Calculated properties

According to r2SCAN+rVV10, monoclinic Ga<sub>7</sub>BSe<sub>20</sub>(10-1) (Cm) (remark: may be polar) has a γ<sub>surf</sub> of 0.25 J m-2.

According to DFT-r2SCAN, monoclinic Cu<sub>4</sub>ZnGe<sub>2</sub>S<sub>7</sub> (Cc) has a mean atomic volume of 18.4 Å³ per atom.

According to DD-r2SCANH with spin-orbit coupling, monoclinic silver indium molybdate (C2) has a calculated band gap E<sub>g</sub> of 1.75 eV. As measured, AgInMo2O8 (phase not stated) has an optical gap of 2.25 eV (powder, nanostructure, hydrothermal nanosheets, from absorption edge, UV-vis diffuse reflectance).

According to DFT-r2SCAN, the (10-12) surface of SmAuPb (P63mc) has a γ<sub>surf</sub> of 0.92 J m-2.

According to DFT-r2SCAN, cubic PdAl<sub>2</sub> (Fm-3m) has a v<sub>F</sub> (rms) of 11.42 10⁵ m/s, an unscreened plasma frequency along a of 8.55 eV, an unscreened plasma frequency along b of 8.55 eV and a c-axis plasma frequency of 8.55 eV.

At the r2SCAN+rVV10 level, trigonal Au<sub>4</sub>In<sub>3</sub>Sn<sub>2</sub>Sb (P3m1) shows a ρ of 10.56 g cm⁻³, an energy relative to competing phases of 42 meV per atom, a crystal binding energy relative to isolated atoms of 3.46 eV/atom and a density of states at the Fermi energy of 0.35 per eV per atom.

At the DFT-r2SCAN level, Tb5NiS4 (C2/m) shows a ρ of 7.55 g cm⁻³, an energy relative to competing phases of 22 meV per atom and a density of states at the Fermi energy of 0.48 per eV per atom.

According to DFT-HSE06, rhombohedral CdIn<sub>4</sub>P<sub>4</sub>S (R3m) has a formation energy from the elements of -0.41 eV/atom.

At the HSE06 with spin-orbit coupling where it matters, at 300 K level, rhombohedral CdAlSbTe (R3m) shows a HSE06 hole DOS mass of 0.34 m_0.

According to r2SCAN+rVV10, monoclinic Zn<sub>2</sub>Ge<sub>2</sub>SbAs<sub>3</sub>(110) (C2) (remark: may be polar) has a γ<sub>surf</sub> of 0.87 J m-2.

At the DFT-HSE06 level, tetragonal AuInSe<sub>2</sub> (I-42d) shows a calculated band gap E<sub>g</sub> of 0.00 eV.

At the RPBE level, the (110) surface of Ti5Te4 (I4/m) shows a DFT-RPBE adsorption energy E<sub>ad</sub> of molecularly adsorbed NH<sub>3</sub> of -0.62 eV.

At the r2SCAN+D4 level, monoclinic Sb<sub>2</sub>AsS<sub>2</sub> (C2/m) shows an area-normalized exfoliation energy of 28.7 meV Å⁻² and an E<sub>exf</sub> (no vdW term) of 14.9 meV Å⁻².

At the revTPSS level, ZrMnB4 (Pbam) shows a ρ of 6.03 g cm⁻³ and a density of states at the Fermi energy of 0.27 per eV per atom.

At the r2SCAN+rVV10 level, rhombohedral Ba<sub>4</sub>Nb<sub>2</sub>WO<sub>12</sub> (R3m) shows a ρ of 6.88 g cm⁻³, an energy relative to competing phases of -5 meV per atom and a crystal binding energy relative to isolated atoms of 6.60 eV/atom.

At the r2SCAN+U level, monoclinic Li<sub>3</sub>Ni<sub>2</sub>SbO<sub>6</sub> (C2/m) shows a modulus of rigidity (G) of 71 GPa and a Young's modulus (Y) of 179 GPa.